Calculated properties

TiNbC2 [P4/mmm], (110) surface, 6.6 Å film | GGA-PBEsol | average DOS within approximately ±0.2 eV of the Fermi level: 0.240 states/eV per atom
TiNb2Ga4 [I4/mmm], (101) surface, 8.4 Å film | HSE | average DOS within approximately ±0.2 eV of the Fermi level: 0.454 states/eV per atom
monoclinic molybdenum rhenium selenide (MoReSe4) [No. 8] | rev-vdW-DF2 | average DOS within approximately ±0.2 eV of the Fermi level: 0.438 states/eV per atom
cubic Ta-V-Ru compound TaV2Ru [No. 216] | TM | average DOS within approximately ±0.2 eV of the Fermi level: 0.664 states/eV per atom | Fermi-surface average of vF: 4.265 10⁵ m/s
tetragonal Mn-Ni compound MnNi2(101) [No. 141], 10.4 Å film | r²SCAN+rVV10 | average DOS within approximately ±0.2 eV of the Fermi level: 0.628 states/eV per atom | maximum local spin moment: 4.127 μB
rhombohedral Au-Al compound Au3Al2 [No. 166] | DFT-LDA | average DOS within approximately ±0.2 eV of the Fermi level: 0.328 states/eV per atom
tetragonal Ca-Al-Sn compound Ca4AlSn3(101) [No. 140], 13.3 Å film | GGA-PBEsol | average DOS within approximately ±0.2 eV of the Fermi level: 0.329 states/eV per atom
HfZrSn [P4/nmm], (100) surface, 6.1 Å film | GGA-PBEsol | average DOS within approximately ±0.2 eV of the Fermi level: 1.624 states/eV per atom
orthorhombic Zr6N2O(001) [No. 58], 4.9 Å film | HSE | average DOS within approximately ±0.2 eV of the Fermi level: 0.428 states/eV per atom
hexagonal Sr-Ga compound SrGa5(11-20) [No. 191], 11.4 Å film | optPBE-vdW (remark: doubtful) | average DOS within approximately ±0.2 eV of the Fermi level: 0.518 states/eV per atom
rhombohedral Sc-Pd-Au-Ga compound Sc4Pd2AuGa [No. 166] | HSE | average DOS within approximately ±0.2 eV of the Fermi level: 0.493 states/eV per atom
Mg-Ga-Sn compound Mg4GaSn, (101)-oriented film, about 11 Å thick ({111} on the underlying cubic axes), with Al for the outermost Mg | MS1 (remark: doubtful) | average DOS within approximately ±0.2 eV of the Fermi level: 0.351 states/eV per atom
ScIrAl2 [Cmcm] | r²SCAN+SOC | average DOS within approximately ±0.2 eV of the Fermi level: 0.514 states/eV per atom
BaAu2InSn [P4/nmm], (110) surface, 7.3 Å film | r²SCAN | average DOS within approximately ±0.2 eV of the Fermi level: 0.616 states/eV per atom
rhombohedral hafnium indium nitride (Hf2InN) [No. 160], (11-20) facet, 6.4 Å film | r²SCAN+SOC | average DOS within approximately ±0.2 eV of the Fermi level: 0.487 states/eV per atom
monoclinic Zr-Cu-Al compound Zr3Cu4Al2(110) [No. 12], 7.6 Å film | DFT-LDA | average DOS within approximately ±0.2 eV of the Fermi level: 1.022 states/eV per atom
MoRu4Co [P-6m2], (11-20) surface, 6.7 Å film | r²SCAN+rVV10 | average DOS within approximately ±0.2 eV of the Fermi level: 1.039 states/eV per atom | spin polarisation of the electronic states near the Fermi level: 6.47 % | maximum local spin moment: 2.148 μB
hexagonal Pt-Cu compound PtCu3 [No. 194] | r²SCAN+SOC | average DOS within approximately ±0.2 eV of the Fermi level: 0.353 states/eV per atom
hexagonal Sc-Ir-In compound Sc3Ir2In3(10-10) [No. 189], 19.2 Å film | BEEF-vdW (remark: doubtful) | average DOS within approximately ±0.2 eV of the Fermi level: 0.625 states/eV per atom
tetragonal Ta-Nb-Ru compound TaNb4Ru5 [No. 83] | HSE | average DOS within approximately ±0.2 eV of the Fermi level: 0.460 states/eV per atom
monoclinic Pt-Al compound Pt5Al(100) [No. 12], 17.2 Å film | GGA-PBEsol | average DOS within approximately ±0.2 eV of the Fermi level: 0.817 states/eV per atom
tetragonal Fe-Au-Zn compound FeAuZn(001) [No. 129], 9.5 Å film | r²SCAN | average DOS within approximately ±0.2 eV of the Fermi level: 0.439 states/eV per atom | spin polarisation of the electronic states near the Fermi level: -35.19 % | maximum local spin moment: 2.831 μB
orthorhombic titanium carbide (Ti2C) [No. 62], (100) facet, 9.9 Å film | HSE | average DOS within approximately ±0.2 eV of the Fermi level: 0.635 states/eV per atom
In2BiTe [Cmcm] | r²SCAN+D4 | average DOS within approximately ±0.2 eV of the Fermi level: 0.283 states/eV per atom